α-cristobalite SiO2(101) with 4.9 single silanols per nm², band of the skeletal bend at N bonded to two C and Sn (mixed with the Sn-N stretch of N bonded to two C and Sn; skeletal bend at Sn bonded to three N and O; one mode per cell) at the reacting site after the step O-SiMe3* + Sn(NMe2)4 → O-Sn(NMe2)3* + SiMe3(NMe2) (earlier: SiMe3(NMe2) binds at O-H and loses NMe2 as HNMe2), 1.6 nm² cell by DFT-PBEsol (remark: such values missed their lab check in r2SCAN+rVV10; the product may have lower forms) => harmonic frequency 301 cm⁻¹